DFT results

| Crystal | Space group | System | Method | Remark | Result |
|---|---|---|---|---|---|
| orthorhombic VCaO3(100) surface | - | on: cation | r2SCAN+U | with the H2O split | ΔE_ads(H2O) at a metal/metalloid cation site -1.28 eV |
| Ba2InNbO6 | Fm-3m | - | r²SCAN | - | energy of the self-trapped hole level above the valence band maximum 1.46 eV; self-trapping energy E_ST of a hole 0.41 eV |
| Zr6ScN8 | Fm-3m, #225 | - | r²SCAN | - | net magnetic moment μ 0.00 μB/atom |
| Zr3Cu2Zn | Fd-3m | - | r²SCAN | - | modulus of elasticity in shear 39 GPa; Young's modulus 105 GPa |
| Cu4ZrLi(111) surface | F-43m, #216 | - | r²SCAN | - | surface energy σ 1.52 J m-2 |
| Cu2HfSe3 | C2/m | - | r²SCAN | - | mean atomic volume 20.8 Å³/atom |
| LiH2SeI | P2_1, #4 | - | optB86b-vdW | - | mean atomic volume 23.1 Å³/atom |
| Sn3Ni8Mn5 | R-3m, #166 | - | r2SCAN+rVV10 | - | net magnetic moment μ 1.43 μB/atom |
| Nb2TiC3(131) surface | C2/m, #12 | - | the study of adsorption in HSE06 (starting from r2SCAN's structures) | - | E_ads(H) from HSE06 0.045 eV |
| Ag2GeO3 | P2_12_12_1, #19 | - | r²SCAN | - | r2SCAN electronic dielectric constant 5.36 |
| Ta4TiN5 | I4/m, #87 | - | r²SCAN | - | mean atomic volume 10.4 Å³/atom |
| BiTi | P4/nmm, #129 | - | r2SCAN+rVV10 | - | bulk modulus 43 GPa |